First-principles data

When Ir (fcc) sigma-7 (321)[-111] symmetric tilt grain boundary with H solute (most stable site, solute coverage of 1 atom per 0.83 nm²) is calculated with r2SCAN, the shortest H-Ir distance from the solute is 1.72 Å, the Bader charge of the H solute is -0.04 e and the Voronoi volume of the H solute is 10.2 Å³.